Calculated properties

When ZrO2 (Fm-3m) is measured, a = 5.08 Å (fluorite) and the density is 5.9 g/cm³ (cubic, stabilised with CaO). cubic ZrO2 [Fm-3m] was studied in PBEsol, where its cell parameter a equals 5.064 Å, its crystal density equals 6.301 g/cm³ and its mean NN distance equals 2.193 Å. CdZnS2 [P3m1] was studied in PBEsol, where its cell parameter a equals 3.937 Å, its unit-cell parameter c equals 6.532 Å, its crystal density equals 4.581 g/cm³, its mean NN distance equals 2.373 Å, its shortest Zn–neighbor distance in the first coordination shell equals 2.315 Å and its d_max from Zn to its first coordination shell equals 2.379 Å. Within PBE, HfNbN2 [C2/m] (+1.2% uniaxial strain along [100]) is found to have a cell parameter a of 12.39 Å, a length of lattice vector b of 3.059 Å, a unit-cell parameter c of 5.323 Å, a crystal density of 10.99 g/cm³, a mean NN distance of 2.229 Å and a shortest Hf–neighbor distance in the first coordination shell of 2.237 Å. Within PBE, AuFeV2O7 [C2] (+0.5% biaxial strain in the (001) plane) is found to have a cell parameter a of 7.306 Å, a length of lattice vector b of 8.294 Å, a unit-cell parameter c of 5.081 Å, a crystal density of 5.253 g/cm³, a mean NN distance of 1.785 Å and a shortest V–neighbor distance in the first coordination shell of 1.683 Å. Within PBE, Mn3FeP4 [Pm] is found to have a cell parameter a of 5.171 Å, a length of lattice vector b of 3.136 Å, a unit-cell parameter c of 5.816 Å, a crystal density of 6.065 g/cm³, a mean NN distance of 2.257 Å and a ∠(a, c) of the conventional cell of 90.01 deg. Within PBE, the strontium niobium titanium oxide Sr₂NbTiO₆ [P4/mmm, #123] is found to have a cell parameter a of 4.003 Å, a unit-cell parameter c of 8.011 Å, a crystal density of 5.330 g/cm³, a mean NN distance of 2.146 Å, a shortest Ti–neighbor distance in the first coordination shell of 1.991 Å and a d_max from Ti to its first coordination shell of 2.002 Å. Ti₄CN₃ [R3̄m, #166] (-0.75% isotropic strain within the (0001) plane) was studied in PBEsol, where its cell parameter a equals 2.967 Å, its unit-cell parameter c equals 29.45 Å, its crystal density equals 5.446 g/cm³, its mean NN distance equals 2.101 Å, its shortest Ti–neighbor distance in the first coordination shell equals 2.096 Å and its d_max from Ti to its first coordination shell equals 2.127 Å. Zr₂Mo₃C₃Sn₂ [P3m1, #156] (pressurized to 3 GPa) was studied in PBE, where its cell parameter a equals 3.332 Å, its unit-cell parameter c equals 18.43 Å, its crystal density equals 6.969 g/cm³, its mean NN distance equals 2.280 Å, its shortest Zr–neighbor distance in the first coordination shell equals 2.807 Å and its d_max from Zr to its first coordination shell equals 3.332 Å.